Calculations on W$_2$VN$_3$ (space group No. 187) (on the lattice of Nb2VN3) with DFT-PBEsol yield a mean nearest-neighbour (NN) spacing of 2.154 Å and an average of the 6 shortest interatomic distances from the W site of 2.180 Å.
Calculations on BaMg$_2$Sb$_2$ (space group No. 164) (on the lattice of BaMg2Bi2) with DFT-PBEsol yield a mean nearest-neighbour (NN) spacing of 3.051 Å and an average of the 4 shortest interatomic distances from the Sb site of 2.936 Å.
With DFT-PBEsol, we obtain for Ti3CdC (space group Pm-3m) (on the lattice of Ti3AlC) a mean nearest-neighbour (NN) spacing of 2.242 Å and an average of the 12 shortest interatomic distances from the Cd site of 2.928 Å.
With DFT-PBEsol, we obtain for KSnSb (space group No. 186) (on the lattice of KSnAs) a mean nearest-neighbour (NN) spacing of 2.989 Å and an average of the 3 shortest interatomic distances from the Sb site of 2.805 Å.
With DFT-PBEsol, we obtain for BaO (space group No. 225) (on the lattice of SrO) a mean nearest-neighbour (NN) spacing of 2.567 Å and an average of the 6 shortest interatomic distances from the Ba site of 2.567 Å.
With DFT-PBEsol, we obtain for ZrN (space group No. 225) (on the lattice of TiN) a mean nearest-neighbour (NN) spacing of 2.102 Å and an average of the 6 shortest interatomic distances from the Zr site of 2.102 Å.
With DFT-PBEsol, we obtain for strontiofluorite (SrF$_2$) (-2.4% biaxial strain in the (001) plane, other dimensions held) a mean nearest-neighbour (NN) spacing of 2.458 Å, a min. Sr–1NN distance of 2.458 Å and a distance from Sr to its farthest first-shell neighbor of 2.458 Å.
With DFT-r2SCAN, we obtain for HfVNbN$_3$ (space group No. 107) (on the lattice of HfTiNbN3) a mean nearest-neighbour (NN) spacing of 2.112 Å and an average of the 6 shortest interatomic distances from the V site of 2.219 Å.
With DFT-r2SCAN, we obtain for A15 V$_3$Co (on the lattice of V3Ir) a mean nearest-neighbour (NN) spacing of 2.451 Å and an average of the 12 shortest interatomic distances from the Co site of 2.662 Å.
Calculations on zinc-blende CdTe (-1.5% biaxial strain in the (110) plane, other dimensions held) with DFT-PBEsol yield a mean nearest-neighbour (NN) spacing of 2.785 Å, a min. Cd–1NN distance of 2.785 Å and a distance from Cd to its farthest first-shell neighbor of 2.789 Å.
Calculations on Cu (space group No. 225) (+1.6% biaxial strain in the (001) plane, other dimensions held) with DFT-PBEsol yield a mean nearest-neighbour (NN) spacing of 2.540 Å, a min. Cu–1NN distance of 2.540 Å and a distance from Cu to its farthest first-shell neighbor of 2.560 Å.
With DFT-PBEsol, we obtain for beta-BaCu$_2$S$_2$ (+3% biaxial strain in the (001) plane, other dimensions held) a mean nearest-neighbour (NN) spacing of 2.573 Å, a min. Ba–1NN distance of 3.300 Å and a distance from Ba to its farthest first-shell neighbor of 3.300 Å.
Calculations on wurtzite CdSe (space group No. 186) (-3% biaxial strain in the (0001) plane, other dimensions held) with DFT-PBEsol yield a mean nearest-neighbour (NN) spacing of 2.584 Å, a min. Cd–1NN distance of 2.584 Å and a distance from Cd to its farthest first-shell neighbor of 2.588 Å.
With DFT-PBEsol, we obtain for Ca3AsCl3 (space group Pm-3m) (on the lattice of Ca3PCl3) a mean nearest-neighbour (NN) spacing of 2.813 Å and an average of the 6 shortest interatomic distances from the As site of 2.813 Å.
With DFT-PBEsol, we obtain for Hf$_2$TiC$_3$ (space group No. 164) (on the lattice of Ta2TiC3) a mean nearest-neighbour (NN) spacing of 2.185 Å and an average of the 6 shortest interatomic distances from the Hf site of 2.225 Å.
With DFT-r2SCAN, we obtain for Rb$_2$SiF$_6$ (space group No. 225) (on the lattice of K2SiF6) a mean nearest-neighbour (NN) spacing of 1.953 Å and an average of the 12 shortest interatomic distances from the Rb site of 2.851 Å.